V4AlZn5 (P1)
functional: r²SCAN
remark: doubtful: the cell and its end members may not have kept one structure
enthalpy of mixing ΔH<sub>mix</sub> from the C2/m end members V<sub>2</sub>Al<sub>3</sub> and V<sub>2</sub>Zn<sub>3</sub>: 4.361 meV/atom